formula & symmetry & theory & result \\
\hline
HfAu$_{5}$ & #65 & r2SCAN & imaginary dielectric function ε$_{2}$ (interband only) at 3 eV 12; imaginary dielectric function ε$_{2}$ (interband only) at 5 eV 6.5 \\
Na3PaS4 & Cmmm & r2SCAN & stiffness matrix element C$_{44}$ 21.6 GPa; stiffness matrix element C$_{55}$ 23.0 GPa; stiffness matrix element C$_{66}$ 20.5 GPa \\
Zr$_{3}$Ga$_{4}$ & #63 & r2SCAN & free-carrier plasma frequency 3.24 eV; square root of the mean-square Fermi velocity 3.94 ×10⁵ m/s; resistivity–mean free path product (ρλ) 19.4 ×10⁻¹⁶ Ω m²; lowest plasma frequency ω$_{p}$ 3.16 eV; Drude plasma energy (maximum over directions) 3.38 eV; ρ$_{0λ}$ along the best axis 17.7 ×10⁻¹⁶ Ω m² \\
InVCl$_{4}$ & #15 & r²SCAN+U+rVV10 shifted to the HSE06 gap & theoretical E$_{onset}$ − E$_{g}$ 0.03 eV; direct absorption edge (α = 10 μm⁻¹) 1.75 eV; direct absorption coefficient at 589 nm 5.4 per μm; ideal solar cell efficiency for a 0.5 μm thick absorber with direct absorption only 28.3 % \\
Am$_{4}$OBr$_{6}$ & #186 & r²SCAN+rVV10 & formation energy relative to the convex hull 0.0 meV atom⁻¹; cohesive energy (E$_{coh}$) 4.28 eV per atom; mass per unit volume 8.03 g/cc; formation energy with SOC -2.181 eV per atom \\
Ni3Se8 & R-3 & r2SCAN & shear modulus 40.5 GPa; tensile modulus 99.9 GPa; Poisson coefficient 0.23; mass per unit volume 6.30 g/cc; B 62.4 GPa; universal anisotropy index (5G_V/G$_{R}$ + K$_{V}$/K$_{R}$ − 6) 0.04 \\
AmClF$_{2}$ & #63 & r²SCAN shifted to the HSE06 gap & long-wavelength index of refraction 1.75; ε$_{inf}$ 3.07; index of refraction at 589 nm 1.78; optical anisotropy Δn in the long-wavelength limit 0.098; refractive-index anisotropy at 589 nm 0.101; V$_{d}$ 36 \\
Ba$_{2}$Sr$_{6}$Au & #225 & r2SCAN & net magnetization 0.03 μB/atom \\
Ba$_{2}$GdTaO$_{6}$ & #12 & r2SCAN & net magnetization 0.70 μB/atom \\
K$_{2}$RuO$_{4}$ & #62 & r2SCAN & Ru-site V$_{zz}$ 0.53 ×10²¹ V/m²; η of the EFG at Ru 0.48; Ru NQCC (absolute value) 5.95 MHz; highest Ru NQR frequency 1.71 MHz \\
KHgICl2 & P21/m & r²SCAN+rVV10 & atomic volume 34.2 Å^3/atom \\
CsMgGaBr$_{4}$ & #11 & HSE06 & theoretical min. direct gap 3.91 eV; theoretical band gap including spin-orbit coupling 3.89 eV \\